Q: What does r2SCAN ΔSCF give for an In atom (with a share of the trapped electrons; neighbours O at 2.15, 2.16, 2.19 and 2.20 Å; nearest metal Ga at 2.92 Å; 4.7 Å from the defect) at an O vacancy holding one H (charge -1; as H on metal; the missing O was bonded to 2 Ga and 1 Zn; nearest metals Ga at 1.9 Å, Zn at 2.5 Å, Ga at 2.9 Å, Ga at 3.1 Å and In at 3.6 Å) in amorphous InGaZnO4 (remark: not checked against measurements; a learned potential made the glass; metals trap two of the electrons, and in HSE06 such forms are almost never as stable as charge +1; includes a lasting rearrangement of the glass; without the cell's charged background, about 0.2 eV higher per unit of positive charge)?
A: The In 3d core-level shift (CLS) from the mean In binding energy in the pristine film is -0.19 eV.